Co [Fm-3m], interstitial Br, ferromagnetic, under 1 bar of Br2, if no compound forms by r2SCAN on rescaled RPBE geometries (remark: not checked against measurements; the small cell strains the interstitial, raising its energy; this functional tends to overestimate metals' moments) → log10 of the bromine solubility (atoms per host atom) at 100 °C -100.1, log10 of the bromine solubility (atoms per host atom) at 400 °C -57.3, log10 of the bromine solubility (atoms per host atom) at 800 °C -37.4
fluorinated monoclinic HfO2(-111), with 18.3 F per nm², surface Hf atom (bonded to 5 F and O, and to N of the adsorbate; 0.7 Å below the adsorbate-free surface's top heavy atom) beside intact adsorbed ZrCp(NMe2)3, coverage 0.76 per nm² by r2SCAN ΔSCF on r2SCAN+rVV10 geometries (remark: its lab check passed, but had no case like this; the surface is metastable, as it has a lower form; partly dissociated, with a bond stretched by over 18%; its calibration, in a metal, may not carry over; a bond of the surface opens; less sure, as electrons probably drifted into a level that the hole pulls down; less sure for a transition metal in a compound) → Hf 4f7/2 BE (vs. E_vac of the adsorbate-free surface, one-point calibration to experiment) 25.30 eV
Pca2₁ ZrO2 with Si on 3.12% and Ti on 3.12% of the cation sites, at zero stress, single quasirandom Zr30SiTiO64 supercell without domain walls, tensor axes: 1 long axis, 3 along P (P = 0 in fluorite) by DFT-LDA (remark: not checked against measurements; the polar phase is strongly distorted) → C11 308 GPa, C22 394 GPa, C33 398 GPa, C23 136 GPa, C13 127 GPa, C12 132 GPa
cyclo[CH2CH2CH2CHCH]* on Al-terminated Ni2Al3(10-11) by detailed balance with unit sticking on optB88-vdW//rev-vdW-DF2 (remark: the same calculation in rev-vdW-DF2 missed its lab check on binding energies) → base-10 logarithm of the desorption rate constant in s⁻¹ at 200 °C -0.2, base-10 logarithm of the desorption rate constant in s⁻¹ at 300 °C 2.9, base-10 logarithm of the desorption rate constant in s⁻¹ at 400 °C 5.1
clean Ge(100) surface with the p(2×2) buckled-dimer reconstruction, one impact of a neutral 25 eV Ar atom, θi = 0°, aim point 0.1 Å off the centre of the largest gap between the top atoms, impact parameters 1.88 Å to Ge (1.6 Å below the top) and 0.26 Å to Ge (3.0 Å below the top), T = 0 K, at the instant of maximum force on the projectile by DFT (r2SCAN) (remark: not checked against measurements; one trajectory, not a mean) → potential energy change ΔE_pot from the resting slab and far-off projectile 17.16 eV
monolayer of PtS2 atop a polar Al2Te3 monolayer isostructural with α-In2Se3, 2×2 on √3×√3 R30°, polar layer lattice-matched by strain and polarized toward PtS2, contact on its tetrahedral side by HSE06 on r2SCAN+rVV10 geometries (remark: not checked against measurements) → valence band maximum relative to the vacuum above (at 0.40 of the way from Γ to K in the supercell's folded zone) -4.692 eV, layer-projected weight of the valence band maximum (VBM) on layer 1 from the bottom 100 %, layer-projected weight of the valence band maximum (VBM) on layer 2 from the bottom 0.00 %, conduction band minimum relative to the vacuum above (at 0.92 of the way from Γ to M in the supercell's folded zone) -4.366 eV, CBM weight on layer 1 from the bottom 2 %, CBM weight on layer 2 from the bottom 98 %
amorphous InGaZnO4, O atom (bonded to 3 In; to 3 In and 1 Zn without the defect; 2.94 Å from the defect) at an O vacancy with one H 2.7 Å away (charge -1; as H on metal; the missing O was bonded to 1 In and 2 Zn; the metals nearest to the vacant site are Zn at 1.2 Å, Zn at 1.8 Å, In at 2.3 Å, Ga at 2.9 Å and Ga at 2.9 Å) by HSE06 on r2SCAN geometries (remark: such values missed their lab check; a learned potential made the glass; metals trap two of the electrons, and in HSE06 such forms are almost never as stable as charge +1) → C_Q (e²qQ/h) of ¹⁷O 5.34 MHz
amorphous indium-zinc oxide (5:1 In:Zn), In atom (with a share of the trapped electrons; neighbours O at 2.06, 2.13, 2.16 and 2.21 Å; nearest metal In at 3.02 Å; 2.19 Å from the defect) at an O vacancy (charge 0; the missing O was bonded to 3 In; nearest metals In at 1.8 Å, In at 1.9 Å, In at 2.2 Å, Zn at 3.4 Å and Zn at 3.5 Å) by DFT (r2SCAN) (remark: not checked against measurements; a learned potential made the glass; it may ionize in a larger cell; includes a lasting rearrangement of the glass; with the core hole its sign may differ) → initial-state In 1s binding energy relative to the average for indium in the defect-free film 0.77 eV, initial-state In 1s core-level binding energy shift relative to the same atom in the defect-free structure 0.55 eV
InP (111)A (clean, 2x2 reconstruction), reaction Ga(C2H5)3(g) → Ga(C2H5)2* + C2H5* (dissociative adsorption; Ga(C2H5)2 goes to the P atom and C2H5 to the In atom) at two bonded surface atoms (bare In and bare P), A = 1.80 nm² per surface cell by ωB97M-V//r2SCAN+rVV10 (remark: not checked against measurements) → adsorption energy prior to reaction, negative for binding -1.05 eV, overall reaction energy, from the separated reactants to the product -1.59 eV
cubic strontium titanium trioxide, substitutional vanadium impurity at the titanium site by DFT (r2SCAN) → N_unpaired (q = +1) 0.0, N_unpaired (q = 0) 1, N_unpaired (q = -1) 2, N_unpaired (q = -2) 3, m_loc(V), q = 0, PAW-sphere projection 0.90 μB, m_loc(V), q = -1, PAW-sphere projection 1.56 μB
Al on Si at the coincident-site interface of tetragonal MoSi2 (110) and β Si3N4 (0001), interfacial solute density of one atom per 0.53 nm², 3:1 surface cells in coincidence at 29.9°, Si3N4 side strained by 3.1% and 2.8% by RPBE (remark: the same calculation in r2SCAN missed its lab check; an idealized interface, with no sites tried inside the Si3N4; the fracture surfaces are metastable) → Rice-Wang change in cleavage work per impurity atom (negative when embrittling), impurity left on the MoSi2 side of the cleaved interface -0.10 eV
HfZrO4 [Pc], Sr on Hf's site next to a vacancy of O, an ordered alloy, in its lowest form at each charge by hybrid DFT (HSE06) (remark: not checked against measurements) → (−/2−) level relative to the valence band maximum 4.80 eV, dε(-1/-2)/dP, referenced to the VBM 9 meV/GPa, rate of change with pressure of EC − ET for the (-1/-2) level 2 meV/GPa
initially bare β-Si3N4(10-10), after adsorbing 9.1 H per nm², 1.32 nm² cell by r2SCAN+rVV10 (remark: a rebuilt layer, which a real surface needn't reach; from a provisional projection) → average ICOHP of the H-Si bonds for added H coordinated to 1 Si -6.20 eV, mean hydrogen–silicon bond order (ICOBI) for added hydrogen bound to 1 Si 0.84
reaction Al(CH3CH(CH2)CH3)2(hfac)* → Al(CH3CH(CH2)CH3)2* + hfac* on Al/Cu-terminated η2-CuAl(001) (axes b < c < a), hfac: hexafluoroacetylacetonate by r2SCAN+rVV10//rev-vdW-DF2 (remark: the same calculation in rev-vdW-DF2 missed its lab check; only an estimate, as no saddle converged) → activation energy (Ea) relative to the adsorbed reactant state 1.32 eV, transition-state energy relative to the gas-phase reactant -1.96 eV
hydroxylated (101) face of α-cristobalite SiO2 with 4.9 OH nm⁻² present as single silanols, band of the O-H stretch of weakly hydrogen-bonded OH bonded to Si (one mode per cell) at the reacting site before the step O-SiMe3* + GaMe3 → O-GaMe2* + SiMe4 (earlier: SiMe3(NMe2) binds at O-H and loses NMe2 as HNMe2), in-plane cell area of 1.6 nm² by DFT (PBEsol) (remark: not checked against measurements; rough, from few k-points) → IIR per cell (in-plane, x + y) 420 km/mol
Ti on Al sites at the coincidence-matched interface of N-terminated wurtzite AlN(000-1) with Al3Sc(111), on the most strongly compressed Al site, 1.16 nm²/solute, 4:13 matched surface cells, rotated 13.9°, AlN strained by 3.2%/3.2% by DFT (r2SCAN) (remark: not checked against measurements; an idealized interface, with no sites tried inside the AlN) → ΔE_seg from a substitutional site in bulk Al3Sc (negative = attractive) -0.29 eV
gaseous S(NMe2)2, name: bis(dimethylamido)sulfur by ωB97M-V//ωB97X-D3(BJ) (remark: the ion is at best metastable) → S(3p) character of the attached electron's orbital after anion fragmentation 70 %, N(2p) character of the attached electron's orbital after anion fragmentation 19 %, H(1s) character of the attached electron's orbital after anion fragmentation 5 %, RMS radius of the excess-electron orbital in the fragmented anion 1.8 Å
adsorbed WCl5 on tetragonal WSi2(112) (Si termination, 6.4 Cl/nm² preadsorbed), in-plane cell area 1.24 nm² by optB88-vdW//rev-vdW-DF2 (remark: the same calculation in rev-vdW-DF2 missed its lab check on clean surfaces; the surface itself rearranges; the layer has a lower arrangement that the search missed; may include a further rebuilding of the surface; it binds differently on the clean surface) → ΔΔE_ads vs. clean surface (positive = weaker binding) 2.11 eV
elemental silicon (Si) [Fd-3m, #227], Ru substituting for Si at the 30° Shockley partial, Burgers vector 1/6⟨112⟩, line along ⟨110⟩, glide plane (111), core structure: glide set, with its core atoms paired along the line, one defect per 15.4 Å of line by HSE06 on r2SCAN geometries (remark: the same calculation in r2SCAN missed its lab check) → binding energy to the dislocation (positive = attractive) at a Fermi level 0.16 eV above the VBM 0.19 eV, binding energy to the dislocation (positive = attractive) at a Fermi level 1.11 eV above the VBM 0.55 eV
Ru diffusion along the Cu(111)/Ti-terminated TiN(111) coincidence interface, near-coincidence 4:3 cell, rotated through 30°, TiN layer under -2.4% and -2.4% in-plane strain by DFT (PBEsol) (remark: the same calculation in r2SCAN missed its lab check; an idealized interface) → diffusion activation energy along [-101], including any defect formation 1.88 eV, diffusion activation energy along [1-21], including any defect formation 1.88 eV
baddeleyite (zirconium(IV) oxide), carbon interstitial defect (C(i)), total magnetic moment 1 μB for q = +3 and 0 μB for q = +2, metastable configuration at q = +3 by HISS (remark: one charge is never the lowest (negative U); such barriers missed their lab check, and real ones can be far lower) → Eb,n (classical, CC diagram, q = +3 before capture) 1.21 eV, Marcus-theory energy barrier to electron capture, initial charge +3 1.44 eV
alpha-AlF3 (01-12) slab with one surplus AlF3 formula unit on the surface, ligand transfer F* + AlH(CH3)2 → H* + AlF(CH3)2, which hands H to the added Al atom (originally bonded to 5 F), surface area of 1.92 nm² per cell by rev-vdW-DF2//r2SCAN+rVV10 (remark: not checked against measurements) → relative energy of the most stable bound configuration found, referenced to the separated reactants -2.79 eV, reaction energy from the most stable bound state found to the separated products 2.51 eV
disilicon dinitride oxide (Si2N2O), primary N recoil, Si2N2O-type structure (a > b > c), 3 Si neighbours, 200 atoms, 0 K, knock-on launched ≈3° from [001], 63° off the nearest bonded-neighbour direction, 0.2 Å impact parameter with the N atom 4.8 Å ahead by r2SCAN molecular dynamics (remark: not checked against measurements) → stored energy E_stored of the relaxed displacement damage from a primary knock-on atom of 61.6 eV 7.96 eV
gas-phase dissociative ionization e⁻ + InMe2(dmp) → InMe2 + dmp⁺ (rearranged) + 2 e⁻, dmp: 3-dimethylaminopropyl by CCSD(T)//ωB97X-D3(BJ) (remark: not checked against measurements) → thermodynamic energy threshold E_thr at 0 K 8.29 eV
gas-phase dissociation Nb(O)HEt2⁻ (rearranged) → Nb(O)HEt⁻ (rearranged) + C2H5 by ωB97M-V//ωB97X-D3(BJ) (remark: not checked against measurements) → energy change on dissociation at 0 K 2.58 eV
reaction Ti(N(CH3)2)3Cp(g) + Si2H6(g) → TiSi2(s) + CpH(g) + 3 CH3NCH2(g) + 4 H2(g) by RPBE//rev-vdW-DF2 (remark: this method missed its lab check, putting depositions too far uphill) → electronic reaction energy ΔEr 2.95 eV, ΔG at 200 °C with each gas at 1 bar -1.46 eV, ΔG at 300 °C with each gas at 1 bar -2.25 eV, ΔG at 400 °C with each gas at 1 bar -3.04 eV
p(2×2)-O/Pt(111) (0.25 ML, fcc hollow), C atom (in C9H15Pt; bonded to 3 H and Pt; 5.1 Å above the adsorbate-free surface's top heavy atom) of the adsorbed product of the step Pt(MeCp)Me3 → C9H15Pt* + H* (Pt(MeCp)Me3 dissociates at a C-H bond of the ring's methyl), θ = 0.94 nm⁻² by RPBE ΔSCF on r2SCAN+rVV10 geometries (remark: its lab check passed, but had no case like this; the program warned about the relaxation's electronic state; the product may have lower forms; a charge-transfer final state, so the main line may lie higher) → C 1s core-level binding energy relative to EF (calibrated against one experimental peak) 283.87 eV
amorphous indium-zinc oxide (1:3 In:Zn), O atom (bonded to 1 In and 3 Zn at 1.96 to 2.14 Å), no defects, quench #7 by DFT (r2SCAN) (remark: such values missed their lab check; a learned potential made the glass) → C_Q (e²qQ/h) of ¹⁷O 1.75 MHz, EFG asymmetry parameter η 0.63
H2PO4⁻-induced splitting of the Si–N bond of the water-solvated silicon nitride cluster Si(NH2)(OH)2-NHSiH3, 1 M etchant, 3 more waters treated explicitly, associative channel by LC-ωPBE-D3(BJ)/SMD//B3LYP-D4 (remark: this method missed its lab check) → reactant-complex free energy at 25 °C, referenced to the free reactants -1.0 kJ mol⁻¹, activation free energy from the separated reactants to the first transition state (Si–O bond formation) at 25 °C 20.0 kJ mol⁻¹, free-energy difference at 25 °C (first intermediate, an adduct, minus separated reactants) -34.3 kJ mol⁻¹, ΔG‡(TS2, H transfer) measured from the separated reactants at 25 °C -2.3 kJ mol⁻¹, Gibbs free energy of the second intermediate (adduct) relative to the separated reactants at 25 °C -10.6 kJ mol⁻¹, Gibbs free energy of TS3 (Si-N bond cleavage) relative to the separated reactants at 25 °C 7.0 kJ mol⁻¹
interstitial oxygen near the interface between amorphous HfO2 and the underlying amorphous InGa3Zn2O8, 0.7 Å inside a-HfO2 from interface 1, coordinated by 2 O (q = +2) or by 2 Hf and 2 Zn (q = -2) by hybrid DFT (HSE06) (remark: one site in one model; a metastable level; includes a wider rearrangement of the stack; this method missed its lab check) → (-1/-2) charge transition level above the VBM of amorphous InGa3Zn2O8 1.54 eV, (-1/-2) charge transition level below the CBM of amorphous InGa3Zn2O8 1.32 eV, (-1/-2) charge transition level above the VBM of amorphous HfO2 0.99 eV, (-1/-2) charge transition level below the CBM of amorphous HfO2 4.57 eV
gas-phase dissociation Y(NH2)(NEtMe)2 → Y(NH2)(NEtMe) + NEtMe by B2GP-PLYP-D3(BJ)//ωB97X-D3(BJ) (remark: not checked against measurements) → BDE at 0 K 3.60 eV
Si-terminated ZrSi2(021) with one Si atom in the surface plane replaced by Zn, cell axes ordered c < a < b by r2SCAN+rVV10 on rescaled rev-vdW-DF2 geometries (remark: the same calculation in rev-vdW-DF2 missed its lab check on pure metals; metastable, as the impurity lies lower away from the site) → E_sub (Zn replacing Si, solid Zn and Si as references) 0.72 eV, ΔE_seg (this site minus the equivalent site at 5.6 Å depth) 0.04 eV